formula & case & method & remark & transition-state energy (relative to the separated reactants) [eV] & activation barrier (from the adsorbed state) [eV] & reaction energy (from the separated reactants to the adsorbed products) [eV] & reaction energy (from the separated reactants to the separated products) [eV] \\
\hline
a-SiO$_{2}$ (4.1 OH/nm²) & reaction [C2H5O]* + MoF6 → F* + [C2H5O]MoF5 at a full inhibitor layer of ethanol (bound by EtOH + OH* → C2H5O* + H2O; 3.4 per nm²), in-plane cell area 1.45 nm² & HSE06-D3(BJ)//r²SCAN+rVV10 & not checked against measurements; one patch of a glass that a learned potential made; the slab has a lower form & 0.61 & 1.02 & -1.10 & -0.46 \\